{"compound": "amorphous SiO2 surface with OH at an areal density of 4.1 nm⁻²", "system": "C atom (in C3H8HfN; bonded to 3 H and N) of the adsorbed product of the step O-H* + (O)2Hf(NEtMe)2* → (O)3Hf(NEtMe)* + HNEtMe (earlier: Hf(NEtMe)4 binds at O-H and loses NEtMe as HNEtMe, then the grafted group loses NEtMe as HNEtMe to another O-H), adsorption density 0.69 nm⁻²", "method": "PBEsol ΔSCF on r2SCAN+rVV10 geometries", "remark": "not checked against measurements; one small patch, and a learned potential made the glass; the surface is metastable, as it has a lower form; the product may have lower forms", "C 1s CLS referenced to C bonded to 3 H and N in free Hf(NMeEt)4, average of 4 like atoms [eV]": 0.52}
{"compound": "fluorinated m-HfO2(-111) at a coverage of 18.3 F atoms nm⁻²", "system": "C atom (bonded to 2 O and C) of intact adsorbed EtCOOH, adsorption density 0.76 nm⁻²", "method": "HSE06 ΔSCF on r2SCAN+rVV10 geometries", "remark": "not checked against measurements; the surface is metastable, as it has a lower form; a bond of the surface opens; less sure, as electrons probably drifted into a level that the hole pulls down", "core-level shift of C 1s with respect to the C bonded to 2 O and C in gaseous propanoic acid [eV]": 1.16}